SiO$_{2}$ [#141] by PET-OMAD-S+D3(BJ) (machine-learned potential) → energy per atom referenced to the P213 structure 52.08 meV/atom
CoSi [#194] by LDA (remark: doubtful: it includes the strain energy of another functional's geometry) → energy per atom referenced to the P213 structure 804.1 meV/atom
AuBe [#221] by PBE (remark: doubtful: it includes the strain energy of another functional's geometry) → energy per atom referenced to the P213 structure 27.33 meV/atom
MnSi [#194], starting from the NiAs-type structure by optB88-vdW (remark: doubtful: it includes the strain energy of another functional's geometry) → energy per atom referenced to the P213 structure 138.9 meV/atom
RuSi [#216] by revPBE → energy per atom referenced to the P213 structure 907.2 meV/atom